Al4As5In2P [No. 156], same cell size and shape as Ga2Al4As5P / GW (G0W0 from HSE06) / calculated energy band gap: 1.84 eV
O3SnSr [No. 74], +3.6% [010] uniaxial strain / LDA (VWN) / calculated energy band gap: 1.62 eV; vs experiment: unstrained O3SnSr (Pnma): band gap = 3.93 eV
ordered Mg0.5Zn0.5Ge0.5Si0.5As2 [No. 82], +1.2% [110] uniaxial strain / GGA-PBEsol / calculated energy band gap: 0.78 eV
Pt3Ni3Cd2 [Pmmm] / HSE06 / calculated energy band gap: 0.00 eV
BeCd2Te2Se [Cm], on the lattice of BeZn2Te2Se / mBEEF / calculated energy band gap: 1.43 eV
PSb2Sr3 [No. 189], sheared by +3.6% between the [1-100] and [11-20] axes / HSE06 / calculated energy band gap: 0.40 eV
Bi2CaHfO6 [No. 187] / HSE06 / calculated energy band gap: 1.70 eV
C2N2Se [No. 64], at 2 GPa / HSE06+D3(BJ) / calculated energy band gap: 4.57 eV
AlNaSe2 [No. 122], +0.8% [110] uniaxial strain / r2SCAN+D3(BJ) / calculated energy band gap: 3.36 eV
Mo4Ti5 [No. 164], -2.4% (10-10) biaxial strain / HSE06 / calculated energy band gap: 0.00 eV
Ag5La [No. 216] / r2SCAN+SOC / calculated energy band gap: 0.00 eV
C6H12N2O4 [No. 2], at 2 GPa / HSE06+D3 / calculated energy band gap: 4.75 eV